Simulation summary

formula & space group & case & method & result & lab value \\
\hline
B1 Ga2 N4 Y1 & Pm & - & DFT-PBE & density 5.345 g/cm³; mean distance to the nearest neighbour 1.816 Å; lattice constant a 4.935 Å; lattice constant b 3.198 Å; lattice constant c 5.810 Å; β of the conventional cell 90.11 ° & - \\
PbSi4C5 & R3m & -0.5% uniaxial strain along [0001] & DFT-PBE & volume 12 Å³ per atom & - \\
Cr1 Mo1 N5 Nb3 & P3m1 & P = 3 GPa & DFT-PBEsol & change in volume -0.854 % & - \\
YP & P63/mmc & - & PET-MAD-S 1.6 (machine-learned potential) & formation energy -1.6 eV per atom & YP (NaCl type, Fm-3m): formation enthalpy = -73.7 kcal/mol \\
ordered Ga$_{0.75}$Al$_{0.25}$As & Cm & - & DFT-PBEsol & lattice constant a 13.21 Å; lattice constant b 8.020 Å; lattice constant c 9.585 Å; density 4.836 g/cm³; mean distance to the nearest neighbour 2.458 Å; β of the conventional cell 133.6 ° & - \\
Au1 Cu2 & P$\bar{3}$m1 & [0001] axis strained by -3%, remaining dimensions unchanged & revPBE & lowest optical phonon at the zone centre (negative if imaginary) 73.67 cm⁻¹ & - \\
ordered Al$_{1.5}$Ga$_{0.5}$O$_{3}$ & R$\bar{3}$ & R$\bar{3}$ ordering, 50% unlike pairs & DFT-PBEsol & volume 9 Å³ per atom & - \\
Cr3 Fe1 Si4 & R3 & - & MACE-MPA-0 (machine-learned potential) & bulk modulus 168 GPa & - \\